{"compound": "a-InGaZnO4 (low density, 5.24 g/cc)", "system": "In atom (bonded to 4 O; 3.75 Å from the defect) at interstitial H (charge -1; as H on metal; nearest metals Zn at 1.6 Å, Zn at 1.7 Å, Ga at 2.7 Å, Zn at 3.1 Å and In at 3.1 Å)", "method": "r2SCAN", "remark": "not checked against measurements; a learned potential made the glass; usually not the lowest form at this charge; without the cell's charged background, about 0.2 eV higher per unit of positive charge; with the core hole its sign may differ", "initial-state In 1s binding-energy shift (relative to its element's mean in the defect-free film) [eV]": 0.21, "initial-state In 1s binding-energy shift (relative to the same atom without the defect) [eV]": 0.04}
{"compound": "amorphous InGaZnO_x (In/Ga/Zn molar ratio 10/1/1)", "system": "In atom (neighbours O at 2.19, 2.20, 2.24, 2.24 and 2.24 Å; H at 1.85 Å; nearest metal In at 3.28 Å; 1.85 Å from the defect) at interstitial H (charge -1; as H on metal; nearest metals In at 1.9 Å, In at 2.3 Å, In at 2.9 Å, Ga at 3.1 Å and Ga at 3.4 Å)", "method": "r2SCAN", "remark": "not checked against measurements; a learned potential made the glass; usually not the lowest form at this charge; without the cell's charged background, about 0.2 eV higher per unit of positive charge; with the core hole its sign may differ", "initial-state In 1s binding-energy shift (relative to its element's mean in the defect-free film) [eV]": 0.09, "initial-state In 1s binding-energy shift (relative to the same atom without the defect) [eV]": 0.15}